Simulation summary

NS (P21/c), at 3 GPa / PBEsol+D4 (remark: without LO-TO splitting) / highest-frequency Γ mode without LO–TO splitting: 945 cm-1
AgSn2 (Fm-3m), +1.6% biaxial strain in the (111) plane / vdW-DF / density of states N(E) averaged over approximately E_F ± 0.2 eV: 0.584 states/eV per atom / mean Fermi velocity ⟨v_F⟩: 9.325 10⁵ m/s / mean in-plane stress σ_∥ (positive = tensile): -0.156 GPa